| Crystal | Space group | System | Method | Remark | Result |
|---|---|---|---|---|---|
| trigonal Mo₃Co₂NiSi₃ | P3m1 | - | BEEF-vdW | - | ΔEf 0.07 eV atom⁻¹ |
| tetragonal ScAg₂O₄ | I4₁/a | +0.75% uniaxial strain parallel to [001] | GGA-PBEsol | doubtful: the average over energy may be far from the value at the Fermi level itself, and can even change the other way | electronic density of states near the Fermi level (within about 0.4 eV) 0.504 states/eV per atom |